crystal & space group & case & functional & DOS near E$_{F}$ (about ±0.4 eV) [states/eV per atom] \\
\hline
ordered W$_{0.5}$Mo$_{0.5}$Pt & Pmm2 & Cr incorporated on the Mo sublattice (Cr$_\text{Mo}$), 1 in 8 & r2SCAN+rVV10 & 0.603 \\
Hf$_{2}$Ta$_{3}$C$_{5}$ & R$\bar{3}$m & O incorporated on the C sublattice (O$_\text{C}$) (site 2 of 3), 20% O & r2SCAN & 0.343 \\